DFT results

At the r²SCAN level, Rb2O2H2SeCl4 (space group Cmc2_1) shows an elastic constant (C44) of 10.5 GPa, an elastic constant (C55) of 6.9 GPa and an elastic constant (C66) of 11.0 GPa.